## K2MgCrF6 (I4/mmm)
r2SCAN+U results
formation energy per atom: -3.23 eV/atom

## cobalt uranium titanium oxide (CoUTiO6) (P312, No. 149)
r2SCAN+U results
formation energy per atom: -2.78 eV/atom

## magnesium zinc sulfide (Mg3ZnS4) (P2/m, No. 10)
r2SCANh results
formation energy per atom: -1.47 eV/atom

## Hf3Ge2O10 (P-1, No. 2)
DFT (PBE) results
formation energy per atom: -2.58 eV/atom

## Na4Mn2P2O (I4mm, No. 107)
DFT (r2SCAN) results
formation energy per atom: -0.82 eV/atom

## Sr3Fe2O5(OH)2 (Cmmm, No. 65)
r2SCAN+rVV10 results
formation energy per atom: -2.25 eV/atom

## scheelite-type CaZnF4
hybrid DFT (HSE06) results
formation energy per atom: -3.28 eV/atom

## intermetallic YNb4Fe6Be2 (P6/mmm, No. 191)
DFT (r2SCAN) results
formation energy per atom: -0.04 eV/atom

## strontium bismuth sulfide (SrBi2S4) (Pnma, No. 62)
r2SCAN+rVV10 results
formation energy per atom: -1.05 eV/atom

## La2Ir9Be4Pb2 (P6/mmm)
DFT (r2SCAN) results
formation energy per atom: -0.35 eV/atom

## thallium iron sulfide (Tl2Fe3S4) (Ibam, No. 72)
DFT (r2SCAN) results
formation energy per atom: -0.55 eV/atom

## Cs2NbSeBr5 (I4mm)
r2SCAN+rVV10 results
formation energy per atom: -1.51 eV/atom

## LiPb2O2Cl (Cmc21, No. 36)
r2SCAN+rVV10 results
formation energy per atom: -1.52 eV/atom

## intermetallic LaAuSn (F-43m, No. 216)
DFT (PBE) results
formation energy per atom: -0.87 eV/atom

## intermetallic EuPt2Cd2 (I4/mmm, No. 139)
DFT (r2SCAN) results
formation energy per atom: -0.68 eV/atom

## zirconium tantalum boride (ZrTaB8) (Amm2, No. 38)
DFT (r2SCAN) results
formation energy per atom: -0.41 eV/atom

## tungsten iron nickel silicide (W2FeNiSi2) (Cmcm, No. 63), NM calculation
DFT (r2SCAN) results
formation energy per atom: -0.30 eV/atom

## Ni4GaAs (Pmn21), no spin
DFT (r2SCAN) results
formation energy per atom: -0.26 eV/atom

## CoFe3O6 (Cm)
hybrid DFT (HSE06) results
formation energy per atom: -1.61 eV/atom

## FeWO4Cl (P4/nmm, No. 129)
r2SCAN+U+rVV10 results
formation energy per atom: -1.81 eV/atom

## cesium lanthanum sulfide (CsLaS2) (P63/mmc, No. 194)
r2SCAN+rVV10 results
formation energy per atom: -2.20 eV/atom

## BaAg2SiS4 (I222, No. 23)
r2SCAN+rVV10 results
formation energy per atom: -1.07 eV/atom

## manganese nickel phosphide (MnNiP) (P4/mmm, No. 123)
r2SCAN+rVV10 results
formation energy per atom: 0.03 eV/atom

## LaPtAl3 (I4mm)
DFT (r2SCAN) results
formation energy per atom: -0.92 eV/atom